First-principles data

With r²SCAN, we obtain for Li₂LuO₄Sc (P2/c, monoclinic) (species: Li) a ΔE for Li(s) release of 3.08 eV per Li atom and a weight loss as lithium in the first decomposition step of 2.3 %.